DFT (r2SCAN) gives YAg<sub>2</sub>Sn<sub>2</sub> (space group P4/nmm) a volume-normalized absorption cross section of a small nanosphere in water (400–700 nm) of 16 μm²/μm³ and a volume-normalized absorption cross section of a small nanosphere in water (700–1350 nm) of 4.5 μm²/μm³.
DFT (r2SCAN) gives YPtGa<sub>2</sub> (space group Cmcm) a volume-normalized absorption cross section of a small nanosphere in water (400–700 nm) of 15 μm²/μm³ and a volume-normalized absorption cross section of a small nanosphere in water (700–1350 nm) of 5.8 μm²/μm³.
DFT (r2SCAN) predicts that ScGaAl<sub>2</sub> (space group P4/mmm) has a volume-normalized absorption cross section of a small nanosphere in water (400–700 nm) of 8.8 μm²/μm³ and a volume-normalized absorption cross section of a small nanosphere in water (700–1350 nm) of 5.1 μm²/μm³.
DFT (r2SCAN) gives Rh<sub>2</sub>CuSb (space group I4/mmm) a volume-normalized absorption cross section of a small nanosphere in water (400–700 nm) of 19 μm²/μm³ and a volume-normalized absorption cross section of a small nanosphere in water (700–1350 nm) of 6.4 μm²/μm³.
DFT (r2SCAN) gives Nb<sub>3</sub>Mo<sub>4</sub>Cr (space group P4/mmm) a volume-normalized absorption cross section of a small nanosphere in water (400–700 nm) of 11 μm²/μm³ and a volume-normalized absorption cross section of a small nanosphere in water (700–1350 nm) of 3.5 μm²/μm³.
DFT (r2SCAN) predicts that ScAu<sub>2</sub>In (space group Fm-3m) has a volume-normalized absorption cross section of a small nanosphere in water (400–700 nm) of 22 μm²/μm³ and a volume-normalized absorption cross section of a small nanosphere in water (700–1350 nm) of 3.8 μm²/μm³.
DFT (r2SCAN) gives ScAuIn2 (space group I4/mmm) a volume-normalized absorption cross section of a small nanosphere in water (400–700 nm) of 16 μm²/μm³ and a volume-normalized absorption cross section of a small nanosphere in water (700–1350 nm) of 3.3 μm²/μm³.
DFT (r2SCAN) predicts that Zr4Rh7Si6 (space group Im-3m) has a volume-normalized absorption cross section of a small nanosphere in water (400–700 nm) of 10 μm²/μm³ and a volume-normalized absorption cross section of a small nanosphere in water (700–1350 nm) of 2.3 μm²/μm³.
DFT (r2SCAN) gives TaZn<sub>2</sub> (space group P6<sub>3</sub>/mmc) a volume-normalized absorption cross section of a small nanosphere in water (400–700 nm) of 17 μm²/μm³ and a volume-normalized absorption cross section of a small nanosphere in water (700–1350 nm) of 3.8 μm²/μm³.
DFT (r2SCAN) predicts that Ti3Co2Ga (space group P4/mmm) has a volume-normalized absorption cross section of a small nanosphere in water (400–700 nm) of 9.7 μm²/μm³ and a volume-normalized absorption cross section of a small nanosphere in water (700–1350 nm) of 4.6 μm²/μm³.
DFT (r2SCAN) gives Ca2RhPdZn (space group Imm2) a volume-normalized absorption cross section of a small nanosphere in water (400–700 nm) of 21 μm²/μm³ and a volume-normalized absorption cross section of a small nanosphere in water (700–1350 nm) of 7.8 μm²/μm³.
DFT (r2SCAN) gives La2MgIr2 (space group Immm) a volume-normalized absorption cross section of a small nanosphere in water (400–700 nm) of 12 μm²/μm³ and a volume-normalized absorption cross section of a small nanosphere in water (700–1350 nm) of 6.8 μm²/μm³.
DFT (r2SCAN) predicts that CoPtZn<sub>2</sub> (space group P4/mmm) has a volume-normalized absorption cross section of a small nanosphere in water (400–700 nm) of 16 μm²/μm³ and a volume-normalized absorption cross section of a small nanosphere in water (700–1350 nm) of 4.4 μm²/μm³.
DFT (r2SCAN) predicts that YbPtP (space group P-6m2) has a volume-normalized absorption cross section of a small nanosphere in water (400–700 nm) of 23 μm²/μm³ and a volume-normalized absorption cross section of a small nanosphere in water (700–1350 nm) of 5.8 μm²/μm³.
DFT (r2SCAN) predicts that LaAl<sub>3</sub> (space group Cmcm) has a volume-normalized absorption cross section of a small nanosphere in water (400–700 nm) of 12 μm²/μm³ and a volume-normalized absorption cross section of a small nanosphere in water (700–1350 nm) of 3.9 μm²/μm³.
DFT (r2SCAN) gives Ti<sub>3</sub>Al (space group Pmmn) a volume-normalized absorption cross section of a small nanosphere in water (400–700 nm) of 13 μm²/μm³ and a volume-normalized absorption cross section of a small nanosphere in water (700–1350 nm) of 4.6 μm²/μm³.
DFT (r2SCAN) gives Ca<sub>3</sub>Mg<sub>2</sub>Au<sub>2</sub>P<sub>4</sub> (space group P-3m1) a volume-normalized absorption cross section of a small nanosphere in water (400–700 nm) of 7.7 μm²/μm³ and a volume-normalized absorption cross section of a small nanosphere in water (700–1350 nm) of 2.0 μm²/μm³.
DFT (r2SCAN) predicts that Zr<sub>5</sub>Pb<sub>3</sub>Ge (space group P6<sub>3</sub>/mcm) has a volume-normalized absorption cross section of a small nanosphere in water (400–700 nm) of 12 μm²/μm³ and a volume-normalized absorption cross section of a small nanosphere in water (700–1350 nm) of 4.7 μm²/μm³.
DFT (r2SCAN) gives LaCu<sub>3</sub>Au<sub>2</sub> (space group P6/mmm) a volume-normalized absorption cross section of a small nanosphere in water (400–700 nm) of 24 μm²/μm³ and a volume-normalized absorption cross section of a small nanosphere in water (700–1350 nm) of 5.6 μm²/μm³.
DFT (r2SCAN) predicts that Y5Rh6In (space group Immm) has a volume-normalized absorption cross section of a small nanosphere in water (400–700 nm) of 21 μm²/μm³ and a volume-normalized absorption cross section of a small nanosphere in water (700–1350 nm) of 6.3 μm²/μm³.
DFT (r2SCAN) gives YZrRh2 (space group P4/mmm) a volume-normalized absorption cross section of a small nanosphere in water (400–700 nm) of 18 μm²/μm³ and a volume-normalized absorption cross section of a small nanosphere in water (700–1350 nm) of 7.1 μm²/μm³.
DFT (r2SCAN) predicts that TiTa<sub>5</sub>Mn<sub>6</sub> (space group Cmmm) has a volume-normalized absorption cross section of a small nanosphere in water (400–700 nm) of 6.6 μm²/μm³ and a volume-normalized absorption cross section of a small nanosphere in water (700–1350 nm) of 2.6 μm²/μm³.
DFT (r2SCAN) gives ZrNiPdSn (space group F-43m) a volume-normalized absorption cross section of a small nanosphere in water (400–700 nm) of 12 μm²/μm³ and a volume-normalized absorption cross section of a small nanosphere in water (700–1350 nm) of 6.3 μm²/μm³.
DFT (r2SCAN) gives BaY2Rh9 (space group R-3m) a volume-normalized absorption cross section of a small nanosphere in water (400–700 nm) of 13 μm²/μm³ and a volume-normalized absorption cross section of a small nanosphere in water (700–1350 nm) of 3.3 μm²/μm³.
DFT (r2SCAN) predicts that Rh5Ir4Pt (space group P4/mmm) has a volume-normalized absorption cross section of a small nanosphere in water (400–700 nm) of 6.6 μm²/μm³ and a volume-normalized absorption cross section of a small nanosphere in water (700–1350 nm) of 1.6 μm²/μm³.
DFT (r2SCAN) predicts that Mg<sub>7</sub>Ga<sub>5</sub>Sn (space group Imm2) has a volume-normalized absorption cross section of a small nanosphere in water (400–700 nm) of 6.5 μm²/μm³ and a volume-normalized absorption cross section of a small nanosphere in water (700–1350 nm) of 1.5 μm²/μm³.
DFT (r2SCAN) gives RhPd2PtGa2 (space group Pmc21) a volume-normalized absorption cross section of a small nanosphere in water (400–700 nm) of 17 μm²/μm³ and a volume-normalized absorption cross section of a small nanosphere in water (700–1350 nm) of 4.1 μm²/μm³.
DFT (r2SCAN) gives Cu<sub>3</sub>Au<sub>2</sub>Zn<sub>4</sub> (space group C2/m) a volume-normalized absorption cross section of a small nanosphere in water (400–700 nm) of 22 μm²/μm³ and a volume-normalized absorption cross section of a small nanosphere in water (700–1350 nm) of 1.2 μm²/μm³.
DFT (r2SCAN) predicts that CaPtGe (space group Imm2) has a volume-normalized absorption cross section of a small nanosphere in water (400–700 nm) of 22 μm²/μm³ and a volume-normalized absorption cross section of a small nanosphere in water (700–1350 nm) of 4.5 μm²/μm³.
r2SCAN+rVV10 predicts that In<sub>4</sub>GaBi<sub>2</sub> (space group Cmmm) has a volume-normalized absorption cross section of a small nanosphere in water (400–700 nm) of 9.4 μm²/μm³ and a volume-normalized absorption cross section of a small nanosphere in water (700–1350 nm) of 1.9 μm²/μm³.
DFT (r2SCAN) predicts that Pd<sub>5</sub>Ag<sub>2</sub>Au<sub>2</sub> (space group P-1) has a volume-normalized absorption cross section of a small nanosphere in water (400–700 nm) of 19 μm²/μm³ and a volume-normalized absorption cross section of a small nanosphere in water (700–1350 nm) of 4.8 μm²/μm³.
DFT (r2SCAN) predicts that CaNi<sub>2</sub>Cu (space group R3m) has a volume-normalized absorption cross section of a small nanosphere in water (400–700 nm) of 16 μm²/μm³ and a volume-normalized absorption cross section of a small nanosphere in water (700–1350 nm) of 5.6 μm²/μm³.